formula  space group  functional  remark  formation energy referenced to the Cmcm phases of YSi and YGe [meV/atom]
ordered YSi₀.₅Ge₀.₅  Amm2  WC  doubtful: it includes the strain energy of another functional's geometry  7.907